{"formula": "La5YAs6", "sg": "C2/m, #12", "xc": "r2SCAN meta-GGA", "a [Å]": 7.518, "b-axis length [Å]": 13.02, "c lattice constant [Å]": 7.517, "mass per unit volume [g/cm3]": 5.903, "mean nearest-neighbor separation [Å]": 3.033, "cell angle beta (conventional cell) [deg]": 109.5}
{"formula": "manganese ditelluride (MnTe2)", "sg": "Cmce, #64", "case": "(001) plane strained biaxially by +0.8%", "xc": "rev-vdW-DF2", "a [Å]": 3.812, "b-axis length [Å]": 6.497, "c lattice constant [Å]": 12.50, "mass per unit volume [g/cm3]": 6.653, "mean nearest-neighbor separation [Å]": 2.660, "shortest Mn–neighbor distance in the first coordination shell [Å]": 2.660, "measured": "unstrained MnTe2 (Pa-3): density = 6.15 g/cm³ (from lattice constant)"}
{"formula": "BaSrGeS4", "sg": "P2_1/m, #11", "case": "uniaxially strained by -1.6% along [100]", "xc": "HSE06 hybrid DFT", "a [Å]": 6.704, "b-axis length [Å]": 6.812, "c lattice constant [Å]": 8.611, "mass per unit volume [g/cm3]": 3.788, "mean nearest-neighbor separation [Å]": 2.451, "shortest S–neighbor distance in the first coordination shell [Å]": 2.193}
{"formula": "NiAs-type beryllium telluride", "xc": "r2SCAN meta-GGA", "a [Å]": 3.855, "c lattice constant [Å]": 6.036, "mass per unit volume [g/cm3]": 5.841, "mean nearest-neighbor separation [Å]": 2.689, "measured": "BeTe (F-43m): density = 5.09 g/cm³"}